formula & space group & method & V/N [Å³ per atom] \\
\hline
C$_{10}$H$_{16}$N$_2$S$_2$ & C2/c & r²SCAN+rVV10 & 9 \\